Calculated properties

formula, symmetry, system, functional, remark, result
B2 C1 Ni2 U1, I4/mmm, "under uniaxial strain of +2.25% in the [110] direction, other dimensions fixed", DFT-r2SCAN, -, net magnetization 0.00 μB per atom
P1 S5 W1, C2/c, -, MS-PBEl, -, density of states within about 0.4 eV of the Fermi energy 0.338 states/eV per atom
C8H8BrNO2, P21, -, DD-r²SCANH, -, calculated bandgap energy 4.87 eV
Nb2 Ni1 Sb1, P21/m, -, PET-OMat-S (machine-learned potential), without LO-TO splitting, maximum zone-center phonon frequency (no LO-TO splitting) 260 1/cm
Cd2 Mg3 S3 Se2, Imm2, +1.6% biaxial (010) strain at constant perpendicular cell length, DFT-r2SCAN, -, elastic strain energy 4.606 meV atom⁻¹; mean biaxial stress (tension positive) 1.931 GPa
Ir1 Ru1, P-3m1, -, DFT-HSE06, -, calculated bandgap energy 0.00 eV
F6 Mn1 Tc1, Fm-3m, magnetic moments reversed on every other (111) plane, DFT-r2SCAN, -, net magnetization 0.00 μB per atom
Ge1 Si4 Sn1, Cm, -, DFT-PBEsol, doubtful: the gap is so narrow that the bands may be inverted, me* 0.26 m₀
CsUAuTe3, Cmcm, -, TM, -, density of states within about 0.4 eV of the Fermi energy 0.495 states/eV per atom; spin polarization near the Fermi level 97.00 %; highest spin magnetic moment among all atomic sites 2.173 Bohr magnetons
Cd4ZnGaN2, P-6m2, -, PET-OMat-S (machine-learned potential), -, lowest zone-center optical phonon frequency (negative if imaginary) 11.71 1/cm
Co3 Hg1 Zn2 Zr3, Ama2, "Pm-type order, 67% pairs of dissimilar atoms", DFT-PBEsol, -, calculated bandgap energy 0.00 eV
Mg1 Pb2 Se5 Sn2, R3m, -, PET-OMat-S (machine-learned potential), -, heat of formation -0.62 eV atom⁻¹